First-principles data

| Formula | Symmetry | System | Functional | Remark | Result |
|---|---|---|---|---|---|
| chalcopyrite CuGaTe2 | - | Ga self-interstitial | r2SCAN+rVV10 with HSE06 band edges | - | PL band width W(300 K) for hole capture by the 0 state 0.25 eV |
| B-Nb2O5 | - | substitutional W on the Nb site | HSE06 | further charges may be stable | PL band width W(300 K) for hole capture by the 0 state 0.62 eV |
| stetindite (CeSiO4) | - | substitutional N on the O site | r2SCAN with HSE06 band edges | - | PL band width W(300 K) for hole capture by the -1 state 0.57 eV |
| Zn4P6ON12 | I-43m | S on N's site | r2SCAN with HSE06 band edges | further charges may be stable | PL band width W(300 K) for hole capture by the -1 state 0.62 eV |
| wakefieldite (YVO4) | - | vanadium antisite on the Y site | HSE06 | further charges may be stable | free-to-bound emission linewidth at 300 K (electron capture in charge state +1) 0.69 eV |
| Zn2BeO3 | Imm2 | Be vacancy | r2SCAN with HSE06 band edges | further charges may be stable | free-to-bound emission linewidth at 300 K (electron capture in charge state -1) 0.51 eV |
| HfTi3O8 | #2 | O monovacancy, 2i site at (0.42, 0.63, 0.65) | r2SCAN with HSE06 band edges | further charges may be stable | PL band width W(300 K) for hole capture by the +1 state 0.43 eV |
| cubic GaP | - | substitutional Ni on the Ga site | HSE06 | - | PL band width W(300 K) for hole capture by the -2 state 0.22 eV |